crystal  symmetry  theory  result
Cd2V2O7 (cadmium pyrovanadate)  C2/m  r2SCAN meta-GGA  E_f -2.17 eV/atom
GaAlNAs  Pmm2  DFT (PBE)  V/N 16.6 Å^3/atom